a collision-limit estimate on r²SCAN-D4//PBE0-D3(BJ) gives the gas-phase reaction Mg(SiMe3)Cl → MgCl + SiMe3 (remark: not checked against measurements) an upper-bound log10 k(p→∞) at 200 °C, with k in s⁻¹ of -5.3, an upper-bound log10 k(p→∞) at 300 °C, with k in s⁻¹ of -1.2 and an upper-bound log10 k(p→∞) at 400 °C, with k in s⁻¹ of 1.6. r²SCAN+rVV10 gives the reaction C2H3O2* + H2O → AcOH + OH* at a full inhibitor layer of acetic acid (bound by AcOH + OH* → C2H3O2* + H2O; 4.1 per nm²) on a-TiO2 slab with 4.1 surface OH per nm² (1.46 nm² periodic slab model) (remark: this method missed its lab check on layers' densities and losses; one patch of a glass that a learned potential made) an apparent barrier (transition state vs. separated reactants) of -0.72 eV, a reaction energy before product desorption, relative to the separated reactants of -0.78 eV, a reaction energy to the fully separated products, referenced to the separated reactants of 0.57 eV and a product desorption energy of 1.35 eV. PBE0-D3(BJ) predicts that gaseous Si(CH2Ph)F3 has a coordination bond length Si-C, central atom to ligand of 1.840 angstrom, a coordination bond length Si-F, central atom to ligand of 1.580 angstrom, a q_IAO of the central Si of 1.94 e and a Bader charge of the central Si atom of 3.21 e. DFT (r2SCAN) predicts that a suspended (111)-oriented film, 2.28 nm in thickness, of molybdenum (Im-3m) (25 monolayers) has a relaxed interlayer distance between layers 1 and 2 from the top of 0.719 angstrom, a relaxed interlayer distance between layers 2 and 3 from the top of 0.713 angstrom and a relaxed interlayer distance between layers 3 and 4 from the top of 1.022 angstrom.